[r2SCAN] Si0.5Ge0.5(100)-(2×1) with one H per dimer atom plus 6.5 additional O per nm², recoil ejection of O from the surface, T = 0 K, cell area A = 1.22 nm², outward recoil ⊥ surface, O bound to 2 substrate Si atoms, height −1.21 Å relative to the topmost atom (remark: Bader's method divides the host's own bonds unreliably): mean Bader charge on the bonded Si neighbors before the kick = 2.83 e
[r2SCAN] a-SiO2 bearing 4.1 Si–CH3 groups per nm², one impact of a neutral 15 eV Ar atom, incident along the normal, on a line that passes 0.98 Å from H 1.2 Å above the top and 1.54 Å from H 1.4 Å above the top, slab at 0 K (remark: not checked against measurements; a longer run might end differently; one trajectory, not a mean; a learned potential made the glass; too near zero to tell its sign): lasting energy change of the relaxed slab holding the Ar and whatever left it, at rest, relative to the untouched slab and the free projectile = 0.10 eV